| Formula | Space group | Theory | Remark | Result |
|---|---|---|---|---|
| Ta$_{4}$AlC$_{3}$(0001) [P6$_{3}$/mmc] on Ru(0001) [P6$_{3}$/mmc], fit 2 | - | r2SCAN+rVV10 | - | work of separation 5.66 J/m²; shortest distance across 2.52 Å; contact potential -0.214 eV |
| Zr3SiO8 | I-42m | r2SCAN+rVV10 | - | work of adhesion to Al(111) by r2SCAN+rVV10 1.26 J/m²; wetting ratio with Al(111) by r2SCAN+rVV10 0.574 |
| KBr(100) [Fm$\bar{3}$m] grown on MoTe$_{2}$(0001) [P6$_{3}$/mmc] | - | r2SCAN+rVV10 with HSE06 band edges | - | valence offset (film less substrate) -1.63 eV; conduction offset (film less substrate) 2.67 eV |
| Ir(111) [Fm$\bar{3}$m] contact on BaS(100) [Fm$\bar{3}$m] | - | r2SCAN+rVV10 with HSE06 band edges | this method failed a lab check: a barrier's change between two metals on one substrate | electron barrier 0.887 eV; hole barrier 2.18 eV |
| ZrB$_{12}$(100) [Fm$\bar{3}$m] on Ge$_{2}$Sb$_{2}$Te$_{5}$(0001) [P$\bar{3}$m1] | - | r2SCAN+rVV10 | this method failed a lab check: work of separation | work of separation 0.784 J/m² |
| Tl(10$\bar{1}$1) [P6$_{3}$/mmc] on Na$_{4}$OI$_{2}$(001) [I4/mmm] | - | r2SCAN+rVV10 | this method failed a lab check: work of separation | work of separation 0.272 J/m² |
| RuSb$_{2}$(010) [Pnnm] grown on MgO(100) [Fm$\bar{3}$m], fit 2 | - | r2SCAN+rVV10 with HSE06 band edges | - | valence offset (film less substrate) 1.34 eV; conduction offset (film less substrate) -4.84 eV |
| 2D heterostructure BN/MoTe$_{2}$ | - | r2SCAN+rVV10 with HSE06 band edges | this method failed a lab check: barrier for holes | hole barrier from the lower sheet into the upper 1.67 eV |
| K$_{2}$Te(110) [Fm$\bar{3}$m] on Cu$_{2}$O(110) [Pn$\bar{3}$m], fit 2 | - | r2SCAN+rVV10 | - | shortest distance across 2.48 Å |
| Ta$_{2}$Si(101) [I4/mcm] contact on Sr$_{2}$SnS$_{4}$(010) [Ama2] | - | r2SCAN+rVV10 with HSE06 band edges | this method failed a lab check: a barrier's change between two metals on one substrate | electron barrier 1.09 eV; hole barrier 2.50 eV |
| Pm-3m RuAl(100) on Cmce LaOS(110), fit 2 | - | r2SCAN+rVV10 | - | shortest distance across 2.25 Å; interface dipole 1.97 eV |
| ThP(100) [Fm$\bar{3}$m] on TaN(100) [Fm$\bar{3}$m] | - | r2SCAN+rVV10 | - | work of separation 1.53 J/m²; shortest distance across 2.54 Å; contact potential -0.284 eV |